Simulation summary

Calculations on AgAlCl<sub>4</sub> (Pmn2<sub>1</sub>) with r2SCAN+rVV10 yield a volume of 24.8 Å³ per atom. Calculations on Tl<sub>2</sub>LaICl<sub>4</sub> (P4/mmm) with PBEsol yield a volume of 30.1 Å³ per atom.